We ran AM05 on Ta2Nb2Ru in I4/mmm and found that its density of states within about 0.2 eV of the Fermi energy is 0.615 states/eV per atom.
We ran r2SCAN+D3(BJ)-ATM on the (001) Cu2RhSe4 surface in P2/m, no. 10 (17.1 Å thin film) and found that its density of states within about 0.2 eV of the Fermi energy is 0.377 states/eV per atom.